First-principles data

r2SCAN gives a Zn atom (bonded to 4 O at 1.87 to 2.15 Å) in amorphous phase of In-Ga-Zn-O with 1:1:2 cation stoichiometry (defect-free, quenched sample 2) (remark: such values missed their lab check; a learned potential made the glass) a ⁶⁷Zn quadrupolar coupling constant C_Q of -29.2 MHz and an electric field gradient asymmetry parameter of 0.81.
HSE06 on r2SCAN geometries predicts that a Zn atom (bonded to 4 O and 1 H; to 4 O without the defect; 1.94 Å from the defect) at an O vacancy holding one H (charge -1; as H on metal; the missing O was bonded to 1 In, 2 Ga and 1 Zn; nearest metals Zn at 1.6 Å, In at 2.0 Å, Ga at 2.3 Å, In at 3.2 Å and Ga at 3.4 Å) in amorphous InGaZnO4 of low density (5.24 g/cm³) (remark: such values missed their lab check; a learned potential made the glass; it may ionize in a larger cell; metals trap two of the electrons, and in HSE06 such forms are almost never as stable as charge +1) has a ⁶⁷Zn quadrupolar coupling constant C_Q of 39.5 MHz.
r2SCAN gives a Zn atom (bonded to 3 O and 1 H; to 4 O without the defect; 1.71 Å from the defect) at an O vacancy holding one H (charge +1; as H on metal; the missing O was bonded to 2 Ga and 2 Zn; nearest metals Zn at 1.8 Å, Zn at 2.0 Å, Ga at 2.5 Å, Zn at 3.0 Å and Ga at 3.0 Å) in amorphous Ga-Zn mixed oxide with a molar Ga-to-Zn ratio of 1:1 (remark: such values missed their lab check; a learned potential made the glass) a ⁶⁷Zn quadrupolar coupling constant C_Q of -13.7 MHz and an electric field gradient asymmetry parameter of 0.46.
HSE06 on r2SCAN geometries predicts that a Zn atom (bonded to 4 O; 3.62 Å from the defect) at an O vacancy (charge +2; the missing O was bonded to 1 In and 2 Zn; nearest metals In at 2.3 Å, Zn at 2.6 Å, Zn at 2.9 Å, Zn at 2.9 Å and Zn at 3.1 Å) in amorphous phase of In-Ga-Zn-O with 1:3:6 cation stoichiometry (remark: such values missed their lab check; a learned potential made the glass) has a ⁶⁷Zn quadrupolar coupling constant C_Q of 25.8 MHz.
r2SCAN predicts that a Zn atom (bonded to 4 O; 2.38 Å from the defect) at interstitial H (charge -1; as a hydroxyl; nearest metals Zn at 2.4 Å, Zn at 2.5 Å, Zn at 2.6 Å, Zn at 2.6 Å and Zn at 2.7 Å) in amorphous In-Zn mixed oxide with a molar In-to-Zn ratio of 1:3 (remark: such values missed their lab check; a learned potential made the glass; it may ionize in a larger cell; metals trap two of the electrons, and in HSE06 such forms are almost never as stable as charge +1) has a ⁶⁷Zn quadrupolar coupling constant C_Q of -21.1 MHz and an electric field gradient asymmetry parameter of 0.72.
r2SCAN predicts that a Zn atom (bonded to 4 O at 1.89 to 1.98 Å) in amorphous In-Zn mixed oxide with a molar In-to-Zn ratio of 1:1 (defect-free, quenched sample 2) (remark: such values missed their lab check; a learned potential made the glass) has a ⁶⁷Zn quadrupolar coupling constant C_Q of -15.6 MHz and an electric field gradient asymmetry parameter of 0.56.
HSE06 on r2SCAN geometries predicts that a Zn atom (bonded to 4 O; 3.06 Å from the defect) at interstitial H (charge -1; as a hydroxyl; nearest metals Ga at 2.3 Å, Ga at 2.5 Å, Ga at 2.6 Å, Zn at 3.1 Å and Zn at 3.1 Å) in amorphous Ga-Zn mixed oxide with a molar Ga-to-Zn ratio of 1:2 (remark: such values missed their lab check; a learned potential made the glass; metals trap two of the electrons, and in HSE06 such forms are almost never as stable as charge +1) has a ⁶⁷Zn quadrupolar coupling constant C_Q of -13.0 MHz.
HSE06 on r2SCAN geometries gives a Zn atom (bonded to 4 O at 1.87 to 2.11 Å) in amorphous phase of In-Ga-Zn-O with 5:1:6 cation stoichiometry (defect-free, quenched sample 3) (remark: such values missed their lab check; a learned potential made the glass) a ⁶⁷Zn quadrupolar coupling constant C_Q of -21.5 MHz.
r2SCAN gives a Zn atom (bonded to 4 O; 3.71 Å from the defect) at an O vacancy (charge 0; the missing O was bonded to 4 Zn; nearest metals Zn at 1.4 Å, Zn at 1.7 Å, Zn at 2.1 Å, Zn at 2.5 Å and Zn at 3.6 Å) in amorphous In-Zn mixed oxide with a molar In-to-Zn ratio of 1:5 (remark: such values missed their lab check; a learned potential made the glass) a ⁶⁷Zn quadrupolar coupling constant C_Q of 18.0 MHz and an electric field gradient asymmetry parameter of 0.68.
r2SCAN gives a Zn atom (bonded to 5 O; to 4 O without the defect; 3.77 Å from the defect) at an O vacancy (charge 0; the missing O was bonded to 2 In and 2 Zn; nearest metals Zn at 1.6 Å, In at 1.7 Å, In at 2.4 Å, Zn at 2.4 Å and Zn at 3.7 Å) in amorphous phase of In-Ga-Zn-O with 2:1:3 cation stoichiometry (remark: such values missed their lab check; a learned potential made the glass) a ⁶⁷Zn quadrupolar coupling constant C_Q of -17.0 MHz and an electric field gradient asymmetry parameter of 0.16.
LAK on r2SCAN geometries predicts that a Zn atom (bonded to 4 O; 3.55 Å from the defect) at interstitial H (charge -1; as a hydroxyl; nearest metals In at 2.4 Å, Zn at 2.5 Å, In at 2.6 Å, Zn at 2.6 Å and Ga at 3.5 Å) in amorphous phase of In-Ga-Zn-O with 1:1:4 cation stoichiometry (remark: such values missed their lab check; a learned potential made the glass; it may ionize in a larger cell; metals trap two of the electrons, and in HSE06 such forms are almost never as stable as charge +1) has a ⁶⁷Zn quadrupolar coupling constant C_Q of 11.0 MHz.
r2SCAN gives a Zn atom (bonded to 4 O at 1.90 to 2.09 Å) in amorphous In-Ga-Zn oxide (In:Ga:Zn = 5:1:3) (defect-free, quenched sample 1) (remark: such values missed their lab check; a learned potential made the glass) a ⁶⁷Zn quadrupolar coupling constant C_Q of -28.4 MHz and an electric field gradient asymmetry parameter of 0.56.
HSE06 on r2SCAN geometries gives a Zn atom (bonded to 4 O; 2.35 Å from the defect) at interstitial H (charge -1; as a hydroxyl; nearest metals Zn at 2.3 Å, Zn at 2.5 Å, In at 2.5 Å, In at 2.8 Å and Ga at 3.0 Å) in amorphous phase of In-Ga-Zn-O with 3:1:1 cation stoichiometry (remark: such values missed their lab check; a learned potential made the glass; metals trap two of the electrons, and in HSE06 such forms are almost never as stable as charge +1; includes a lasting rearrangement of the glass) a ⁶⁷Zn quadrupolar coupling constant C_Q of 34.1 MHz.
r2SCAN gives a Zn atom (bonded to 4 O; 3.74 Å from the defect) at interstitial H (charge -1; as a hydroxyl; nearest metals Ga at 2.5 Å, Ga at 2.6 Å, Zn at 2.7 Å, Zn at 2.7 Å and Zn at 3.0 Å) in amorphous In-Ga-Zn oxide (In:Ga:Zn = 2:1:2) (remark: such values missed their lab check; a learned potential made the glass; it may ionize in a larger cell; metals trap two of the electrons, and in HSE06 such forms are almost never as stable as charge +1; includes a lasting rearrangement of the glass) a ⁶⁷Zn quadrupolar coupling constant C_Q of -17.0 MHz and an electric field gradient asymmetry parameter of 0.52.
HSE06 on r2SCAN geometries gives a Zn atom (bonded to 4 O at 1.89 to 2.12 Å) in amorphous In-Zn mixed oxide with a molar In-to-Zn ratio of 2:1 (defect-free, quenched sample 2) (remark: such values missed their lab check; a learned potential made the glass) a ⁶⁷Zn quadrupolar coupling constant C_Q of -21.9 MHz.
HSE06 on r2SCAN geometries gives a Zn atom (bonded to 4 O at 1.94 to 2.10 Å) in amorphous phase of In-Ga-Zn-O with 3:1:2 cation stoichiometry (defect-free, quenched sample 4) (remark: such values missed their lab check; a learned potential made the glass) a ⁶⁷Zn quadrupolar coupling constant C_Q of 16.4 MHz.
r2SCAN with semicore states predicts that a Zn atom (bonded to 4 O at 1.91 to 2.12 Å) in amorphous In-Zn mixed oxide with a molar In-to-Zn ratio of 1:2 (defect-free, quenched sample 2) (remark: such values missed their lab check; a learned potential made the glass) has a ⁶⁷Zn quadrupolar coupling constant C_Q of 15.5 MHz.
r2SCAN gives a Zn atom (bonded to 4 O; 2.75 Å from the defect) at interstitial H (charge -1; as H on metal; nearest metals Ga at 1.7 Å, Zn at 1.8 Å, Zn at 2.7 Å, Ga at 3.0 Å and Ga at 3.1 Å) in amorphous phase of In-Ga-Zn-O with 2:2:1 cation stoichiometry (remark: such values missed their lab check; a learned potential made the glass; usually not the lowest form at this charge; the sign means little, as η is near 1) a ⁶⁷Zn quadrupolar coupling constant C_Q of -15.9 MHz and an electric field gradient asymmetry parameter of 0.94.
HSE06 on r2SCAN geometries predicts that a Zn atom (bonded to 4 O at 1.91 to 2.15 Å) in amorphous phase of In-Ga-Zn-O with 4:1:1 cation stoichiometry (defect-free, quenched sample 2) (remark: such values missed their lab check; a learned potential made the glass) has a ⁶⁷Zn quadrupolar coupling constant C_Q of 35.0 MHz.
LAK on r2SCAN geometries gives a Zn atom (bonded to 3 O; 3.64 Å from the defect) at interstitial H (charge -1; as H on metal; nearest metals Ga at 1.7 Å, Ga at 1.8 Å, Ga at 3.2 Å, Ga at 3.3 Å and Ga at 3.6 Å) in amorphous Ga-Zn mixed oxide with a molar Ga-to-Zn ratio of 2:1 (remark: such values missed their lab check; a learned potential made the glass; usually not the lowest form at this charge; includes a lasting rearrangement of the glass) a ⁶⁷Zn quadrupolar coupling constant C_Q of 57.0 MHz.
LAK on r2SCAN geometries predicts that a Zn atom (bonded to 4 O; 3.38 Å from the defect) at an O vacancy holding one H (charge -1; as H on metal; the missing O was bonded to 2 Ga and 1 Zn; nearest metals Ga at 1.7 Å, Zn at 1.8 Å, Ga at 2.5 Å, Zn at 3.1 Å and Zn at 3.3 Å) in amorphous Ga-Zn mixed oxide with a molar Ga-to-Zn ratio of 1:5 (remark: such values missed their lab check; a learned potential made the glass; metals trap two of the electrons, and in HSE06 such forms are almost never as stable as charge +1) has a ⁶⁷Zn quadrupolar coupling constant C_Q of -25.0 MHz.
HSE06 on r2SCAN geometries predicts that a Zn atom (bonded to 5 O; to 4 O without the defect; 2.32 Å from the defect) at interstitial H (charge +1; as a hydroxyl; nearest metals Zn at 2.3 Å, Ga at 2.5 Å, In at 2.7 Å, Zn at 2.8 Å and Ga at 3.0 Å) in amorphous phase of In-Ga-Zn-O with 1:2:1 cation stoichiometry (remark: such values missed their lab check; a learned potential made the glass; includes a lasting rearrangement of the glass; the sign means little, as η is near 1) has a ⁶⁷Zn quadrupolar coupling constant C_Q of -22.8 MHz.